Computed values

| formula | space group | case | lab value | method | remark | E_vac − E_CBM [eV] |
|---|---|---|---|---|---|---|
| galena (PbS) | Fm-3m | (110) surface, 12.7 Å film | PbS (Fm-3m): electron affinity = 4.6 eV (300 K) | DFT-HSE06 | - | 3.24 |
| SnSe2 | - | nanosheet | - | HSEsol | - | 5.12 |
| SnPtS2Se2 | No. 10 | nanosheet, 3-layer stack | - | rev-vdW-DF2 | - | 5.01 |
| Ga3AlN2P2 | Cm | (010) surface, 3.5 Å film | - | DFT (LDA) | - | 3.50 |
| MgTe | No. 186 | (10-10)-oriented surface, 12.0 Å thin film | - | vdW-DF-cx | - | 3.50 |
| GeSiO4 | No. 4 | (100)-oriented surface, 4.3 Å thin film | - | DFT-r2SCAN | - | 3.74 |
| WMoS2Se2 | No. 8 | nanosheet, 1 monolayer | - | PBE+D3(BJ) | - | 3.89 |
| CdP4 | No. 14 | (010)-oriented surface, 7.7 Å thin film | - | revPBE+D3(BJ) | doubtful: the cells may differ in a second way, such as a distortion that only some of them made, so their differences needn't come from the stated change | 4.35 |
| α-quartz GeO2 | No. 152 | (0001)-oriented surface, 7.7 Å thin film | - | PW91 | - | 5.73 |
| BiSbSTe2 | - | neutral sulfur monovacancy (next to 2 Bi and 4 Sb) in a sheet, 20 atoms/cell | - | optB86b-vdW | - | 4.17 |
| PbSn2O3 | P21/m | sheet, 2 layers | - | r2SCAN+rVV10 | - | 3.07 |
| SnGeSi4 | No. 44 | (010)-oriented surface, 12.0 Å slab, dangling bonds saturated with H | - | DFT-PBEsol | - | 3.75 |
| MgGeN2 | No. 156 | (11-20)-oriented surface, 9.7 Å thin film | - | PBE+D3(BJ) | - | 3.99 |
| BiSb3S4Te2 | - | nanosheet | - | HSEsol | doubtful | 4.92 |
| rutile SnO2 | - | (001)-oriented surface, 4.8 Å thin film | SnO2 (P42/mnm): electron affinity = 4.3 eV | HSE06@PBE | - | 5.60 |
| rutile-type SiO2 | - | (110)-oriented surface, 15.0 Å thin film | SiO2 (phase not stated): electron affinity = 0.9 eV | RPBE | - | 4.01 |
| orthorhombic AgInS2 | - | (010)-oriented surface, 16.3 Å thin film | - | DFT-PBEsol | - | 4.87 |
| 2H-WTe2 | P63/mmc | sheet, 2 layers | - | DFT-r2SCAN | - | 3.62 |
| alpha-CsCl | Pm-3m | (110) surface, 5.7 Å film | - | DFT-r2SCAN | - | 0.53 |
| Zn2CdHg3Te6 | No. 8 | (010)-oriented surface, 6.7 Å thin film | - | DFT-r2SCAN | - | 3.69 |
| Sb2S3 | C2/m | sheet, 2 layers | - | PBE+D3(BJ) | - | 4.81 |
| Ga2SeS | No. 164 | nanosheet, 4-layer stack | - | PBEsol+D3(BJ) | - | 3.89 |
| CdBiO2Br | No. 11 | (010)-oriented surface, 8.4 Å thin film | - | DFT-HSE06 | - | 3.05 |
| Ca3BN3 | No. 123 | (110)-oriented surface, 5.1 Å thin film | - | optB88-vdW | - | 1.69 |